Computed values

DFT-PBE gives Cu2SSe (space group P3m1) (-0.75% uniaxial strain along [0001]) a mean transverse strain of 0.131 %.

DFT-PBEsol predicts that trigonal Ag2AlCo (space group No. 156) (+1.5% axial strain in the [11-20] direction) has a mean transverse strain of -0.525 %.

DFT-PBEsol gives Ca2NI (space group R-3m) (-3% uniaxial strain along [11-20]) a mean transverse strain of 0.690 %.

DFT-PBEsol gives TiMo2Ni9 (space group R3m) (-0.5% uniaxial strain along [0001]) a mean transverse strain of 0.130 %.

DFT-PBEsol gives trigonal MoN2W (space group No. 164) (+1% axial strain in the [0001] direction) a mean transverse strain of -0.280 %.

DFT-PBEsol predicts that tetragonal Mg2SSe (space group No. 115) (-1.6% axial strain in the [001] direction) has a mean transverse strain of 0.675 %.

DFT-PBEsol gives rhombohedral ClHLi2 (space group No. 166) (+1% axial strain in the [1-100] direction) a mean transverse strain of -0.265 %.

DFT-PBEsol predicts that rhombohedral O3Sc2 (space group No. 160) (-2.4% axial strain in the [11-20] direction) has a mean transverse strain of 0.957 %.

DFT-PBEsol gives rhombohedral CGeSiSn (space group No. 160) (+1% axial strain in the [0001] direction) a mean transverse strain of -0.146 %.

DFT-PBEsol gives tetragonal Ag2K2SeTe (space group No. 99) (+2.4% axial strain in the [001] direction) a mean transverse strain of -0.703 %.

DFT-PBEsol predicts that Ti2Si3C5 (space group P3m1) (-1% uniaxial strain along [0001]) has a mean transverse strain of 0.252 %.

DFT-PBEsol gives tetragonal As2BaHg2 (space group No. 139) (-1.2% axial strain in the [110] direction) a mean transverse strain of 0.377 %.

DFT-PBE gives tetragonal Ge3Ta5 (space group No. 140) (+0.5% axial strain in the [110] direction) a mean transverse strain of -0.141 %.

PBE+D3(BJ) predicts that trigonal S2Se2SnZr (space group No. 156) (-2% axial strain in the [1-100] direction) has a mean transverse strain of 0.468 %.

DFT-PBEsol gives KCo2SbAs (space group I4mm) (-1.5% uniaxial strain along [001]) a mean transverse strain of 0.333 %.

DFT-PBEsol gives tetragonal CdHg2Te4Zn (space group No. 111) (+1% axial strain in the [001] direction) a mean transverse strain of -0.396 %.